Simulation summary

r2SCAN + transition-state theory with r2SCAN vibrations gives CaSi (space group Cmcm) (0.2 at.% excess Si) (remark: this method missed its lab check on diffusion in compounds; a lower path may exist; uses lower magnetic states in which it wasn't relaxed) an activation energy for net-transport (non-tracer) diffusion of Ca along the c axis at 300 °C of 0.85 eV, a base-10 logarithm of the net-transport diffusion coefficient of calcium along [001], as distinct from its tracer value, in cm²/s at 100 °C of -17.6, a base-10 logarithm of the net-transport diffusion coefficient of calcium along [001], as distinct from its tracer value, in cm²/s at 300 °C of -13.6, a base-10 logarithm of the net-transport diffusion coefficient of calcium along [001], as distinct from its tracer value, in cm²/s at 400 °C of -12.5, a pre-exponential factor of the net-transport (non-tracer) diffusion coefficient of Ca along the c axis of 8e-07 cm²/s and an activation volume for net-transport (non-tracer) diffusion of Ca along the c axis of 0.96 atomic volumes.